First-principles data

r²SCAN predicts that interstitial W in amorphous HfAl2O5 (charge state q = +1, lowest-energy site per supercell, averaged over supercells) (remark: a learned potential made the glass) has a Bader charge of W of 1.21 e and a total magnetisation of 1 Bohr magnetons.
r2SCAN on r2SCAN+rVV10 geometries gives a surface W atom (bonded to H and 10 W, and to Si of the adsorbate; level with the adsorbate-free surface's top heavy atom; one of 4 alike) beside intact adsorbed Si2H6 on clean (110) surface of tungsten (coverage 0.88 × 10¹⁴ cm⁻²) (remark: partly dissociated, with a bond stretched by over 18%; at best metastable, as a reacted form is lower) a Bader atomic charge q(W) in the electronic ground state of 0.17 e, a Bader charge of W with the core hole (hole charge included) of -0.47 e and a range (max − min) of W 4f7/2 shifts over like atoms in the initial-state approximation of 0.15 eV.
r²SCAN predicts that the complex formed by a Sn-for-Hf substitution and a W-for-Hf substitution in m-hafnium oxide (charge +2, atom: W with 7 O at 1.87 to 2.23 Å, part of the defect) has a ground-state q_Bader(W) of 3.05 e.
r²SCAN gives one W interstitial in FSG (SiOF) with 7% F (0 charge state, average over supercells) (remark: the glass is a bond-switching model; an electronic state is unsure) a Bader charge on the tungsten (W) atom at the migration transition state of 0.78 e, a M_tot (migration transition state) of 2.7 Bohr magnetons, a nearest-neighbor distance of W at the transition state of migration of 2.06 Å and a transition-state strain energy of the glass matrix for migration of 6.53 eV.
r2SCAN on r2SCAN+rVV10 geometries gives a W atom (in C4O4W; bonded to 4 C, and to 3 Co of the surface) of the adsorbed product of the step W(CO)5* → W(CO)4* + CO* (earlier: W(CO)6 dissociates at its bond to CO) on clean (0001) surface of cobalt (coverage 1.19 × 10¹⁴ cm⁻²) (remark: the product may have lower forms) a Bader atomic charge q(W) in the electronic ground state of 1.28 e, a Bader charge of W with the core hole (hole charge included) of 0.86 e and a ΔN_Bader of the adsorbate (core-hole state minus ground state, overestimates charge transfer) of 1.11.
r²SCAN predicts that W on Pt's site at the top of the slip by 1/6[11-2] on (111) in Pt (Fm-3m) has a Bader charge on W at the site closest to the fault plane of 1.52 e, a nearest-neighbour distance of W at the site closest to the fault plane of 2.716 Å, a Bader charge of W far from the fault of 1.53 e, a distance between W and its closest neighboring atom, far from the fault of 2.729 Å and a relaxation volume at a bulk-like site far from the fault plane of 0.0 Å³.
r²SCAN gives interstitial W in Ta5N6 (P63/mcm) a Bader charge on W of 1.40 e, a local magnetic moment on W of 0 Bohr magnetons, a defect relaxation volume of 7.9 Å³, a minimum W-N distance of 2.12 Å and a minimum W-Ta distance of 2.66 Å.